rutile GeO2 (P42/mnm) with Ta on 6.25% of the Ge sites (2.2×10²¹ cm⁻³) (periodic array of neutral dopants, at the undoped r2SCAN lattice, site symmetry mmm) was studied in DFT-r2SCAN (remark: not checked against measurements), where its average Ta nearest-neighbor distance equals 1.990 Å, its min. NN distance of Ta equals 1.985 Å, its length of the longest bond between tantalum and its nearest neighbours equals 1.992 Å, its distance of Ta from the ideal lattice position equals 0.00 Å, its total magnetization per dopant atom equals 0.93 μ_B and its mean nearest-neighbour distance at the substitution site in the pristine host equals 1.888 Å.